Computed values

Q: What does DFT-HSE06 give for C11H15N3O5 (P-1)?
A: The calculated least direct gap is 4.35 eV and the calculated band gap with spin-orbit coupling is 4.35 eV.

Task: estimate the DFT-HSE06 result for monoclinic K<sub>2</sub>U<sub>2</sub>ZrSe<sub>6</sub> (C2/m).
Answer: calculated least direct gap 0.47 eV

Q: What does DFT-HSE06 give for orthorhombic Li<sub>5</sub>BiS<sub>4</sub> (Immm)?
A: The calculated least direct gap is 2.70 eV, the calculated band gap with spin-orbit coupling is 1.88 eV and the calculated least direct gap with spin-orbit coupling is 2.19 eV.

Q: What does r2SCAN+rVV10 give for Ba2SiS4 (Ama2)?
A: The calculated least direct gap is 3.61 eV.